[RPBE] Al diffusion along the Σ11 (113)[1-10] symmetric tilt grain boundary in bcc Mo (remark: the same calculation in r2SCAN missed its lab check): segregation energy, E_seg, with respect to the most stable bulk site in Mo (negative for attraction) = -0.38 eV